Calculated properties

At the HSE12s level, ZrAgGe2 [No. 129] shows a calculated energy gap of 0.00 eV. According to hybrid DFT (HSE06), Au4Al3 [I4/mmm] (+3.6% shear strain between [110] and [001]) has a calculated energy gap of 0.00 eV. At the hybrid DFT (HSE06) level, Ru2IrNi2Al5 [No. 99] (-3% uniaxial strain along [100]) shows a calculated energy gap of 0.00 eV. At the DD-RSH-CAM level, CaWO4 (calcium tungstate) [No. 13] (+1.6% biaxial strain in the (100) plane, other dimensions held) shows a calculated energy gap of 6.48 eV. According to r2SCAN+SOC, Zn4Si3GeN8 [P1] (at 1.5 GPa) has a calculated energy gap of 3.62 eV. According to r2SCAN+SOC, Y8Si5C [No. 82] (+2.4% biaxial strain in the (001) plane, other dimensions held) has a calculated energy gap of 0.00 eV. At the hybrid DFT (HSE06) level, MgGa2GeN4 [No. 121] (on the lattice of MgAl2GeN4) shows a calculated energy gap of 3.83 eV. At the r2SCAN+D3(BJ)-ATM+SOC level, YAg2Zn2 [No. 139] (-2.4% biaxial strain in the (110) plane) shows a calculated energy gap of 0.00 eV.